First-principles data

Within a fit to the RPA's screening (on r2SCAN's bands), SrCO3 (P-62c) is found to have a range-separation parameter μ of 1.36 Å⁻¹.
Within a fit to the RPA's screening (on r2SCAN's bands), Hg5Ag2Tl4Te8 (No. 2) is found to have a range-separation parameter μ of 1.17 Å⁻¹.
Within a fit to the RPA's screening (on r2SCAN's bands), GaKTe2 (No. 140) is found to have a range-separation parameter μ of 1.14 Å⁻¹.
Within a fit to the RPA's screening (on r2SCAN's bands), Ba2Sr3(BO3)3Cl (C2221) is found to have a range-separation parameter μ of 1.37 Å⁻¹.
MgS (No. 140) was studied in a fit to the RPA's screening (on r2SCAN's bands), where its range-separation parameter μ equals 1.17 Å⁻¹.
tetragonal NbO5P was studied in a fit to the RPA's screening (on r2SCAN's bands), where its range-separation parameter μ equals 1.38 Å⁻¹.
Within a fit to the RPA's screening (on r2SCAN's bands), ScLiO2 (No. 141) is found to have a range-separation parameter μ of 1.43 Å⁻¹.
spinel Al2ZnSe4 was studied in a fit to the RPA's screening (on r2SCAN's bands), where its range-separation parameter μ equals 1.24 Å⁻¹.